Computed values

- MgCp2 adsorbed on bare Si0.5Ge0.5(100), with buckled dimers (p(2×2)), coverage 0.82 per nm², intact: rev-vdW-DF2//r2SCAN+rVV10 (remark: the same calculation in r2SCAN+rVV10 missed its lab check; partly dissociated, with a bond stretched by over 18%; one random arrangement of the alloy) adsorption energy E$_{ads}$ (negative = exothermic) -1.63 eV
- a free-standing (-111) film of 6 cation layers cut from monoclinic (P21/c) ZrO2, bare, doped with 1 Ti for Zr per 44 Å² cell, dopants in the outermost cation layer: r2SCAN+rVV10 (remark: not checked against measurements; the k-mesh can miss a band edge) IE (dopant-side face) 7.05 eV, ionization energy I of the face farther from the dopants 6.85 eV, electron affinity E$_{ea}$ of the film face nearer the dopant atoms 3.52 eV, surface electron affinity on the side of the slab furthest from the dopant atoms 3.31 eV, theoretical band-gap energy (counting any surface states) 3.54 eV
- the reaction CCO* → C2* + O* on Pt(111): harmonic transition-state theory on optB88-vdW//rev-vdW-DF2 (remark: the same calculation in rev-vdW-DF2 missed its lab check on barriers) log₁₀ of the forward rate constant k$_{f}$ (s⁻¹) at 200 °C -29.0, log₁₀ of the forward rate constant k$_{f}$ (s⁻¹) at 300 °C -21.8, log₁₀ of the forward rate constant k$_{f}$ (s⁻¹) at 400 °C -16.8, base-10 logarithm of the per-site reverse rate constant in s⁻¹ at 300 °C and unit coverages 0.1
- Si(111), with one H on each top Si atom, etch step (*Si)3SiF + H2O(g) → (*Si)2SiF(OH) + *SiH (H2O breaking the Si-Si back bond), 1.15 nm² cell: r2SCAN+rVV10 (remark: not checked against measurements) binding energy of the reactant on the surface before reaction (negative if bound) -0.21 eV, energy change from the separated reactants to the product -0.26 eV
- amorphous phase of In-Ga-Zn-O with 1:1:4 cation stoichiometry, O atom (of a hydroxyl; neighbours Zn at 1.99 Å (which has 4 O), Zn at 2.03 Å (5 O); H at 0.969 Å; 0.97 Å from the defect) at interstitial H (charge -1; as a hydroxyl; nearest metals Zn at 2.4 Å, Zn at 2.4 Å, Ga at 3.1 Å, In at 3.4 Å and Ga at 3.4 Å): r2SCAN ΔSCF (remark: a learned potential made the glass; metals trap two of the electrons, and in HSE06 such forms are almost never as stable as charge +1; without the cell's charged background, about 0.2 eV higher per unit of positive charge) O 1s binding energy relative to the average for oxygen in the defect-free film 0.59 eV
- CuAl$_{2}$ (copper dialuminide) (I4/mcm), native copper interstitial ($\mathrm{Cu_{i}}$): r2SCAN + transition-state theory with r2SCAN vibrations (remark: this method missed its lab check on diffusion in compounds) log10(D$_{defect}$,c / cm² s⁻¹) at 300 °C -7.6
- extra Sb atom in organosilicate glass (SiCOH) with one methyl group to each Si, charge state 0, averaged over the lowest-energy site in each cell: HSE06 on r2SCAN geometries (remark: not checked against measurements; the glass is a bond-switching model) solution energy relative to a free antimony atom -0.20 eV
- amorphous In$_{2}$O$_{3}$, O atom (neighbours In at 2.02 Å (which has 6 O), In at 2.04 Å (5 O), In at 2.18 Å (6 O); 3.59 Å from the defect) at interstitial H (charge -1; as H on metal; nearest metals In at 1.8 Å, In at 2.2 Å, In at 2.8 Å, In at 3.4 Å and In at 3.5 Å): LAK on r2SCAN geometries (remark: such values missed their lab check; a learned potential made the glass; usually not the lowest form at this charge) ¹⁷O NMR quadrupolar coupling parameter C_Q 3.57 MHz, EFG tensor asymmetry 0.43
- bond-breaking step that turns adsorbed CH$_{3}$C into adsorbed CH$_{2}$C plus hydrogen adatom on Al/Co-terminated CoAl(110): r2SCAN+rVV10//rev-vdW-DF2 (remark: not checked against measurements; the slab's lower magnetic state isn't used) energy of reaction with all species adsorbed separately -0.33 eV
- the gas-phase reaction ScCl2Br → ScCl2 + Br: a collision-limit estimate on r2SCAN-D4//PBE0-D3(BJ) (remark: not checked against measurements) upper limit of log10 k∞ (k∞ in s⁻¹) at 200 °C -31.9, upper limit of log10 k∞ (k∞ in s⁻¹) at 300 °C -23.5, upper limit of log10 k∞ (k∞ in s⁻¹) at 400 °C -17.5
- a 6-atom Co cluster on Cu(100), unreacted with the surface: RPBE (remark: the same calculation in r2SCAN+rVV10 missed its lab check) energy of the heaped or upright form less the flat-lying form 0.19 eV
- S substituting for Co at the coincidence interface of Si-terminated CoSi2(111) with two sheets of graphene, one solute atom in 1.10 nm², cells matched 3:7 at the surfaces, in-plane twist 10.9°, graphene strains 0.1% and 0.1%: RPBE+D4 (remark: not checked against measurements; an idealized interface, with no sites tried inside the graphene; the solute relaxes over 1 Å off that site) segregation energy at the most stable site, relative to a substitutional site in bulk CoSi$_{2}$ (negative = favorable segregation) -2.10 eV